First-principles data

| Crystal | Case | Method | Remark | Average mass-only phonon-defect scattering rate at 2 THz [ns⁻¹] | Average mass-only phonon-defect scattering rate at 3 THz [ns⁻¹] | Average mass-only phonon-defect scattering rate at 4 THz [ns⁻¹] | Average mass-only phonon-defect scattering rate at 6 THz [ns⁻¹] | Average mass-only phonon-defect scattering rate at 8 THz [ns⁻¹] | Average mass-only phonon-defect scattering rate at 12 THz [ns⁻¹] |
|---|---|---|---|---|---|---|---|---|---|
| AlN | point defect Hf_Al, q = +1, n_def = 1 × 10²⁰ cm⁻³, no scattering by free carriers | PBEsol (partly with r2SCAN force constants) + T-matrix and Boltzmann transport | the same calculation in r2SCAN missed its lab check on dopants that give free carriers | 8.2 | 160 | 440 | 74 | 65 | 72 |